Computed values

Calculations on the (110) surface plane of CrB-type YGe (7.9 Å thick) with DFT-HSE06 (remark: doubtful: it includes the strain energy of another functional's geometry) yield a surface energy of 1.63 J/m2. Calculations on the (100) surface plane of K₂HOBr [P2₁/m] (19.0 Å thick) with DFT-PBEsol yield a surface energy of 0.19 J/m2. Calculations on the (101̄1) surface plane of hcp tin (10.2 Å thick) with DFT-PBEsol yield a surface energy of 0.46 J/m2. Experimentally, Sn (I41/amd) has a mean surface energy of 0.68 J/m² (at the melting point). With PET-MAD-S 1.6+D3(BJ) (machine-learned potential), we obtain for the (110) surface plane of RuSn [Pm3̄m] (13.6 Å thick) a surface energy of 1.60 J/m2. Calculations on the (001) surface plane of MnCo₂ [Cmcm] (9.7 Å thick) with vdW-DF2 (remark: doubtful: it includes the strain energy of another functional's geometry) yield a surface energy of 1.99 J/m2. With optB88-vdW, we obtain for the (010) surface of La2CoPtO6 [P21/c] (11.6 Å film) (remark: doubtful: it includes the strain energy of another functional's geometry) a surface energy of 1.33 J/m2. With DFT-PBEsol, we obtain for the (100) surface plane of ordered CdS₀.₂Se₀.₈ [I4̄] (19.1 Å thick) a surface energy of 0.63 J/m2. Calculations on the (010) surface plane of Bi₂SSe₂ [Pnma] (6.1 Å thick) with DFT-PBEsol yield a surface energy of 0.46 J/m2. Calculations on the (112̄0) surface plane of BeCdSSe [P3m1] (5.7 Å thick) with r2SCAN+rVV10 (remark: doubtful: it includes the strain energy of another functional's geometry) yield a surface energy of 0.28 J/m2. With DFT-PBEsol, we obtain for the (100) surface plane of Na₂LiPSe₄ [I4̄] (3.6 Å thick) a surface energy of 0.28 J/m2. Calculations on the (100) surface plane of BaMgAg [P4/nmm] (11.7 Å thick) with r2SCAN+SOC yield a surface energy of 0.55 J/m2. Calculations on the (100) surface plane of Sr₃Al₂SnGe [Imm2] (4.3 Å thick) with r2SCAN+D3(BJ)-ATM yield a surface energy of 0.88 J/m2. Calculations on the (110) surface plane of BeTlCl₃ [C2/m] (13.5 Å thick) with DFT (LDA) (remark: doubtful: it includes the strain energy of another functional's geometry) yield a surface energy of 0.20 J/m2. With PET-MAD-S 1.6 (machine-learned potential), we obtain for the (110) surface of TiTaMoIr [F-43m] (6.6 Å film) a surface energy of 2.90 J/m2. With r2SCAN+D3(BJ), we obtain for the (100) surface of La4In2O [I4/mmm] (9.8 Å film) a surface energy of 1.02 J/m2. With TM, we obtain for the (001) surface of Ca3InN3 [Cmcm] (12.5 Å film) (remark: doubtful: it includes the strain energy of another functional's geometry) a surface energy of 0.77 J/m2.